Within r²SCAN, HfZr2CrC4 (space group P1) (P1 order) is found to have a density of 7.928 g/cm³, a mean distance to the nearest neighbour of 2.230 Å, a lattice constant a of 5.606 Å, a lattice constant b of 6.479 Å and a lattice constant c of 6.483 Å.
ordered In0.75Ga0.25S (space group P3m1, trigonal) (in the unit cell of In3GaSe4) was studied in r2SCAN+D4, where its calculated band gap equals 0.9 eV.
BaZnSb2 (space group I4/mmm) was studied in GGA-PBEsol, where its density of states within about 0.2 eV of the Fermi level equals 0.198 states/eV per atom.
Mg3STe2 (space group P3m1, trigonal) was studied in r²SCAN (remark: without LO-TO splitting), where its highest zone-center phonon frequency equals 388 cm⁻¹.
ZrNb2MoS8 (space group P3m1) was studied in vdW-DF3-opt2, where its formation energy equals -1.2 eV per atom.
Within MACE-MPA-0 (machine-learned potential), Cu2HgPbSe2Te2 (space group C2) is found to have a bulk modulus of 40 GPa.
CoMnV6 (space group Cmmm, orthorhombic) (+1.5% isotropic strain within the (010) plane) was studied in r2SCAN+rVV10, where its calculated band gap equals 0.0 eV.
Within HSE, BeCd3S4 (space group I-42m) (+2% uniaxial strain along [110]) is found to have a volume of 22 Å³ per atom.